Simulation summary

Within HSE06+D3(BJ), VSe2 in R-3m (using the TaSe2 cell parameters) is found to have an average DOS within approximately ±0.2 eV of the Fermi level of 0.174 states/eV per atom, a spin polarisation near the Fermi level of 77.19 % and a max. atomic spin moment m_s of 1.300 Bohr magnetons.

RuMo2Al in Ama2 was studied in GGA-PBEsol (remark: without LO-TO splitting), where its highest Γ-point phonon frequency equals 362 cm^-1.